DFT results

crystal	space group	system	method	remark	result
TaNbPtS6	Cm	-	SCAN	-	density of electronic states g(E) within roughly 0.2 eV on either side of the Fermi level 0.422 states/eV per atom
Ni5In2	Cccm	-	LDA	-	density of electronic states g(E) within roughly 0.4 eV on either side of the Fermi level 1.015 states/eV per atom
Zn8SeTe7	R3m	-	r²SCAN	-	mean atomic volume 28 A^3/atom
MnFeAl	I4mm	-	GGA-PBEsol	-	ΔHf -0.2 eV atom⁻¹
Mo4SiC2P	P-6m2	-	GGA-PBEsol	-	density of electronic states g(E) within roughly 0.2 eV on either side of the Fermi level 0.625 states/eV per atom
UCoP2	P4/nmm	-	r²SCAN	-	density of electronic states g(E) within roughly 0.2 eV on either side of the Fermi level 0.731 states/eV per atom; spin polarization near the Fermi level 68.20 %; largest single-site spin moment (m_max) 2.033 μB
Ru2Rh2Cu2AlGa	P4mm	-	GGA-PBEsol	-	density of electronic states g(E) within roughly 0.2 eV on either side of the Fermi level 1.255 states/eV per atom
Sc8Ge4TeSe3	R-3m	-	WC	-	calculated band-gap energy 0.0 eV
SrCl2	P-3m1	-	r²SCAN+D3(BJ)	-	structural energy difference relative to the P63/mmc form -51.34 meV atom⁻¹
GaAlNSb	Pmn21	-	LDA	-	calculated band-gap energy 0.0 eV
Ge6Si5C3	Cm	-	r²SCAN	-	ΔHf 0.3 eV atom⁻¹
W2VSnS8	Imm2	-1.5% biaxial strain in the (010) plane	HSE06+D3(BJ)	doubtful: the cells may be in different spin or electronic states, so their differences needn't come from the stated change	density of electronic states g(E) within roughly 0.4 eV on either side of the Fermi level 0.150 states/eV per atom; spin polarization near the Fermi level 30.21 %; largest single-site spin moment (m_max) 1.355 μB